DFT results

Zr2SrBaO6 (Amm2), under biaxial strain of +0.5% in the (001) plane by DFT (PBEsol) -> longest Zr–neighbour distance in the first coordination sphere 2.117 Å, (001) out-of-plane strain -0.382 %
Ti2NbZrO8 (C222) by DFT (PBE) -> longest Zr–neighbour distance in the first coordination sphere 2.132 Å
ZrCu (Cm), under biaxial strain of +1% in the (001) plane by r2SCAN meta-GGA -> longest Zr–neighbour distance in the first coordination sphere 3.379 Å, (001) out-of-plane strain -1.139 %
TiZrO4 (Pmn21), under uniaxial strain of +3% in the [100] direction by DFT (PBE) -> longest Zr–neighbour distance in the first coordination sphere 2.090 Å, mean lateral strain ε_lat -0.965 %
TiZrSi4 (Amm2), external pressure of 8 GPa by DFT (PBEsol) -> longest Zr–neighbour distance in the first coordination sphere 2.932 Å, ΔV/V0 -5.174 %
NbZrSi2 (Pmmm) by DFT (PBEsol) -> longest Zr–neighbour distance in the first coordination sphere 3.010 Å
ZrTa2N3 (C2/m), at 2.5 GPa by DFT (PBE) -> longest Zr–neighbour distance in the first coordination sphere 2.278 Å, ΔV/V0 -0.822 %
Zr7HfN8 (C2/m), under biaxial strain of -2.25% in the (001) plane by DFT (PBEsol) -> longest Zr–neighbour distance in the first coordination sphere 2.280 Å, (001) out-of-plane strain 1.900 %
Ta2ZrSi6 (C222) by r2SCAN meta-GGA -> longest Zr–neighbour distance in the first coordination sphere 2.882 Å
Hf3ZrO8 (Pmm2), -1.6% biaxial strain in the (001) plane by DFT (PBE) -> longest Zr–neighbour distance in the first coordination sphere 2.062 Å, (001) out-of-plane strain 0.747 %
ZrHf2Si3N8 (P1), under biaxial strain of -1% in the (010) plane by DFT (PBEsol) -> longest Zr–neighbour distance in the first coordination sphere 2.212 Å, (010) out-of-plane strain 0.719 %
ZrHfSe4 (Pc), under biaxial strain of -1% in the (010) plane by DFT (PBE) -> longest Zr–neighbour distance in the first coordination sphere 2.846 Å, (010) out-of-plane strain 0.663 %
ZrPbO3 (Amm2), external pressure of 3 GPa by DFT (PBEsol) -> longest Zr–neighbour distance in the first coordination sphere 2.181 Å, ΔV/V0 -2.116 %
Ti2ZrHfBa4O12 (Amm2), under biaxial strain of -1% in the (100) plane by DFT (PBE) -> longest Zr–neighbour distance in the first coordination sphere 2.148 Å, (100) out-of-plane strain 0.630 %
Zr3HfSe8 (C2/m), under uniaxial strain of -1.2% in the [100] direction by r2SCAN meta-GGA -> longest Zr–neighbour distance in the first coordination sphere 2.965 Å, mean lateral strain ε_lat 0.232 %
ZrS2 (P21/c), -0.75% uniaxial strain along [001] by DFT (PBEsol) -> longest Zr–neighbour distance in the first coordination sphere 2.654 Å, mean lateral strain ε_lat 0.149 %
ZrHf2CN2 (Imm2), under biaxial strain of +2% in the (001) plane by DFT-LDA -> longest Zr–neighbour distance in the first coordination sphere 2.317 Å, (001) out-of-plane strain -1.167 %
HfZr2TiO8 (Pm), +1.2% biaxial strain in the (001) plane by DFT (PBEsol) -> longest Zr–neighbour distance in the first coordination sphere 2.319 Å, (001) out-of-plane strain -1.004 %
ZrGeO4 (Cmmm), at 4.5 GPa by DFT (PBEsol) -> longest Zr–neighbour distance in the first coordination sphere 2.095 Å, ΔV/V0 -1.965 %
Zr5TiN6 (Pmmm) by r2SCAN meta-GGA -> longest Zr–neighbour distance in the first coordination sphere 2.304 Å
Hf7ZrSi8 (Pmmm) by r2SCAN meta-GGA -> longest Zr–neighbour distance in the first coordination sphere 3.100 Å
TiZrHf2O8 (Cmmm), under biaxial strain of -2.4% in the (010) plane by DFT (PBEsol) -> longest Zr–neighbour distance in the first coordination sphere 2.078 Å, (010) out-of-plane strain 1.041 %
polar orthorhombic ZrO2 by DFT (PBE) -> longest Zr–neighbour distance in the first coordination sphere 2.300 Å
Ta4ZrC5 (C2/m), under biaxial strain of +0.8% in the (001) plane by r2SCAN meta-GGA -> longest Zr–neighbour distance in the first coordination sphere 2.318 Å, (001) out-of-plane strain -0.400 %